DFT results

single Mo adatom at an A step (with a square microfacet) of fcc Co(111); r2SCAN+rVV10 (remark: this method missed its lab check on metal adatoms; the adatom is metastable, as it's lower once it enters or rearranges the surface; functionals disagree on its spin); adatom adsorption energy at the lower step edge, referenced to the isolated atom (negative if bound): -3.963 eV